Simulation summary

With HSE06, we obtain for SrYAuSe2S in Pm a mean bond length at the Se site for 5-fold coordination of 2.942 Å and a mean bond length at the S site for 5-fold coordination of 2.834 Å.
Calculations on La<sub>4</sub>P<sub>4</sub>SeS<sub>3</sub> in No. 31 with r2SCAN yield a mean bond length at the Se site for 5-fold coordination of 3.004 Å.